First-principles data

| Formula | Space group | Case | expt. | Theory | Calculated smallest direct gap [eV] |
|---|---|---|---|---|---|
| wurtzite ZnS | P6_3mc | (0001) plane strained biaxially by +2.25% | unstrained ZnS (2H, P63mc): band gap 3.91 eV (2 K, gap at Gamma) | HSE06@PBE | 3.315 |